DFT results

PBEsol predicts that ZrRuSi (zirconium ruthenium silicide) (space group P-62m) (+3.6% shear deformation between [1-100] and [0001]) has a N(E) within ~0.2 eV of E_F of 0.464 states/eV per atom, an E_strain of 8.105 meV per atom and a shear stress component of 4.620 GPa.

HSE12+SOC gives the Ti-Cd-Mg compound TiCdMg2 (space group P4/mmm) a N(E) within ~0.2 eV of E_F of 0.463 states/eV per atom and a ⟨v_F⟩ of 5.624 10⁵ m/s.

PBEsol gives HfMoN2 (hafnium molybdenum nitride) (space group P4/mmm) (fixed TiMoN2 cell) a N(E) within ~0.2 eV of E_F of 0.536 states/eV per atom and a ⟨v_F⟩ of 5.760 10⁵ m/s.

optB86b-vdW predicts that A15 V3Pd (+3.6% shear deformation between [110] and [001]) has a N(E) within ~0.2 eV of E_F of 1.618 states/eV per atom.